Calculated properties

Q: What does PBEsol give for the rhombohedral Cu₂Ni₃Ru₂ (112̄0) surface (R3m) (film thickness 5.2 Å)?
A: The γ_surf is 2.57 J/m2.

Q: What does TM give for Cu on the Cr site in cubic trichromium silicide (Pm3̄n) (1 out of 24)?
A: The electronic density of states near the Fermi level (within about 0.4 eV) is 0.728 states/eV per atom.